When AlNaSi [P4/nmm, #129] is calculated with DFT (r2SCAN), the E_form is -0.15 eV per atom.
We ran r2SCAN+rVV10 on a (1 1 0)-oriented Al2NiLu surface [Cmcm, #63] (11.1 Å film) and found that its density of states N(E) averaged over approximately EF ± 0.2 eV is 0.544 states/eV per atom.